Q: What does CCSD(T)//ωB97X-D3(BJ) give for the gas-phase electron-impact dissociative ionization e + PtO(OH)2 → Pt(OH)2⁺ + O + 2e (remark: not checked against measurements; some of this molecule's thresholds have a large triples correction; a ground state's spin is unsure)?
A: The 0 K thermochemical limit for the reaction is 12.78 eV.